We ran r2SCAN meta-GGA on ordered Hf0.5Ti1.5CrSi2 [Amm2] and found that its mean atomic volume is 14.5 A^3/atom.